crystal & system & functional & remark & result \\
\hline
La in place of Hf in a stack of (010) monoclinic HfO$_{2}$ between (110) Mo electrodes & 8.0 Å from the electrode's outer plane at interface 1, in the monoclinic HfO2, at a site bonded to 7 O, 9.4×10¹³ per cm² & DFT-r2SCAN & one site in one model & defect charge state in electronic equilibrium with the electrode -1 e; Bader charge transfer from defect to electrode, in electrons gained by the electrode -0.23; Q$_{Bader}$(La) 2.14 e; shortest bond length of the La atom, to O 2.230 Å \\
F_i in a supercell of m-HfO$_{2}$(010) between TiN(001) electrode slabs with an added 7.5 O per nm² & 10.8 Å from the electrode's outer plane at interface 2, in the monoclinic HfO2, 9.4×10¹³ per cm² & DFT-HSE06 & one site in one model & defect charge state in electronic equilibrium with the electrode -1 e; Bader charge transfer from defect to electrode, in electrons gained by the electrode -0.37; shortest bond length of the F atom, to Hf 2.140 Å; Q$_{Bader}$(F) -0.82 e \\
La replacing Si in the TaN(001) / a-SiO$_{2}$ / TaN(001) stack with 4.0 O atoms per nm² in excess & 9.6 Å from the electrode's outer plane at interface 1, in the amorphous SiO2, at a site bonded to 4 O, 8.0×10¹³ per cm² & DFT-HSE06 & one site in one model; the defect moves or rebonds away from this site & defect charge state in electronic equilibrium with the electrode -1 e; Bader charge transfer from defect to electrode, in electrons gained by the electrode -0.43; shortest bond length of the La atom, to O 2.150 Å; Q$_{Bader}$(La) 2.27 e \\